Computed values

Sr$_{2}$PtNiO$_{6}$ (#148)
functional: GGA-PBEsol
cell length a: 5.552 Å
c lattice constant: 12.99 Å

V7Pt (Im-3m), Fe substituting for Pt, 1 in 4
functional: r2SCAN meta-GGA
cell length a: 5.952 Å
average distance from the impurity site to the 8 nearest atoms: 2.490 Å
ΔV/V (per-atom volumes): -1.214 %

LaCu$_{2}$GaGe (#129)
functional: r2SCAN meta-GGA
cell length a: 4.217 Å
c lattice constant: 10.18 Å
calculated density: 7.495 g/cm3
mean nearest-neighbor separation: 2.609 Å
min. internuclear distance: 2.434 Å

T′-phase La$_{2}$CuO$_{4}$, niobium substitutional on copper (NbCu), 1 in 5
functional: r2SCAN meta-GGA
cell length a: 4.046 Å
c lattice constant: 12.58 Å
average distance from the impurity site to the 4 nearest atoms: 1.950 Å
ΔV/V (per-atom volumes): 2.433 %

HfNi$_{11}$P (#12)
functional: r2SCAN meta-GGA
cell length a: 4.560 Å
lattice constant b: 11.35 Å
c lattice constant: 5.976 Å

Pb$_{7}$S$_{3}$Se$_{4}$ (#8), chlorine substitutional on selenium (ClSe) (site 1 of 4), 1 in 12
functional: r2SCAN meta-GGA
cell length a: 7.495 Å
lattice constant b: 4.298 Å
c lattice constant: 24.79 Å
average distance from the impurity site to the 6 nearest atoms: 3.190 Å
ΔV/V (per-atom volumes): 0.449 %

H4MnO2Br2 (C2/m), Te substituting for Br, 1 in 8
functional: r2SCAN meta-GGA
remark: not the ground state
cell length a: 7.823 Å
lattice constant b: 9.087 Å
c lattice constant: 3.865 Å
average distance from the impurity site to the 2 nearest atoms: 2.464 Å
ΔV/V (per-atom volumes): 1.033 %

Sc$_{2}$Zr$_{2}$N$_{3}$ (#12)
functional: r2SCAN meta-GGA
cell length a: 10.71 Å
lattice constant b: 3.237 Å
c lattice constant: 5.572 Å
calculated density: 5.509 g/cm3
mean nearest-neighbor separation: 2.212 Å
β angle of the conventional unit cell: 101.1 degrees

In$_{5}$GaAl$_{3}$As$_{9}$ (#1), middle pair
functional: HSE06 hybrid DFT
cell length a: 9.354 Å
lattice constant b: 11.06 Å
c lattice constant: 11.07 Å
shortest Ga–Ga distance: 5.860 Å

ordered ZrI$_{0.5}$Br$_{2.5}$ (#38)
functional: r2SCAN+D3(BJ)
cell length a: 6.306 Å
lattice constant b: 11.75 Å
c lattice constant: 7.070 Å

rhombohedral perovskite BiAlO$_{3}$, silver substitutional on aluminum (AgAl), 1 in 8
functional: HSE06 hybrid DFT
cell length a: 5.433 Å
c lattice constant: 13.51 Å
average distance from the impurity site to the 6 nearest atoms: 2.110 Å
ΔV/V (per-atom volumes): 3.541 %

Ti$_{2}$Au$_{3}$ (#139)
functional: r2SCAN meta-GGA
cell length a: 3.425 Å
c lattice constant: 14.54 Å
calculated density: 13.37 g/cm3
mean nearest-neighbor separation: 2.798 Å
Au–neighbour distance averaged over the 10 closest atoms: 2.842 Å